Calculated properties

r²SCAN gives Cu5Au5In2 (C2/m, monoclinic) a calculated energy band gap of 0.00 eV.